When ScZr₄Cd [Cmmm] is calculated with PBEsol, the lowest optical phonon at the zone centre (negative if imaginary) is 94.01 cm⁻¹.

When V₂Ni₂PtPd [Pmm2] is calculated with HSE06, the lowest optical phonon at the zone centre (negative if imaginary) is 76.03 cm⁻¹.

We ran r2SCAN on NaMgAgF6 [P312] (on the lattice of NaMgCuF6) (remark: doubtful: the cells may be in different spin or electronic states, so their differences needn't come from the stated change) and found that its lowest optical phonon at the zone centre (negative if imaginary) is -139.7 cm⁻¹.

We ran r2SCAN on InGa2AlO6 [R-3] and found that its lowest optical phonon at the zone centre (negative if imaginary) is 116.1 cm⁻¹.

We ran r²SCAN+D3(BJ) on Bi₂SSeTe [P2₁/m] and found that its lowest optical phonon at the zone centre (negative if imaginary) is 37.33 cm⁻¹.

When BeZnS₂ [Pmn2₁] is calculated with PET-MAD-S 1.6 (machine-learned potential), the lowest optical phonon at the zone centre (negative if imaginary) is 91.05 cm⁻¹, the mean lattice thermal conductivity at 300 K is 19.67 W/(m K) and the mean lattice thermal conductivity at 300 K with a single isotope of each element is 20.75 W/(m K).

We ran PET-MAD-S 1.6+D3(BJ) (machine-learned potential) on LiCaP [P6̄2m] and found that its lowest optical phonon at the zone centre (negative if imaginary) is 153.3 cm⁻¹.

When Al₃BN₂As₂ [P3m1] (on the lattice of Al3BN2P2) is calculated with r2SCAN, the lowest optical phonon at the zone centre (negative if imaginary) is 60.24 cm⁻¹.

We ran r2SCAN on InGa₄BSb₆ [P3m1] and found that its lowest optical phonon at the zone centre (negative if imaginary) is 28.72 cm⁻¹.

We ran r2SCAN on Ca₄YScS₆ [C2/m] and found that its lowest optical phonon at the zone centre (negative if imaginary) is 130.9 cm⁻¹.

We ran PBEsol on BaHOBr [P6₃mc] and found that its lowest optical phonon at the zone centre (negative if imaginary) is 19.47 cm⁻¹.

When La2Rh4ZnGe3 [P-4m2] is calculated with MACE-MPA-0 (machine-learned potential), the lowest optical phonon at the zone centre (negative if imaginary) is 57.04 cm⁻¹.

When H₆O₂ICl [R3m] (-3% biaxial strain in the (0001) plane, other dimensions held) is calculated with optB88-vdW (remark: doubtful: it relaxed to a cell whose proportions differ from the given one's by over 8%), the lowest optical phonon at the zone centre (negative if imaginary) is 103.0 cm⁻¹.

When MgHgZn₃Se₅ [R3m] is calculated with r2SCAN, the lowest optical phonon at the zone centre (negative if imaginary) is 23.10 cm⁻¹, the mean lattice thermal conductivity at 300 K is 2.370 W/(m K), the lattice thermal conductivity across the c axis at 300 K is 3.213 W/(m K) and the mean lattice thermal conductivity at 300 K with a single isotope of each element is 2.459 W/(m K).

When tetragonal PTO is calculated with PBEsol, the lowest optical phonon at the zone centre (negative if imaginary) is 93.50 cm⁻¹, the mean electronic relative permittivity is 6.990, the long-wavelength refractive index (mean over directions) is 2.644 and the birefringence (extraordinary less ordinary index) is -0.106. Experiment gives PbTiO3 (P4mm) an electronic permittivity of 6.25 and a refractive index of 2.668 (ceramic, at 633 nm).

When CsRbH₂S₂ [Pm] (+1.5% biaxial strain in the (100) plane, other dimensions held) is calculated with HSE06, the lowest optical phonon at the zone centre (negative if imaginary) is 33.09 cm⁻¹.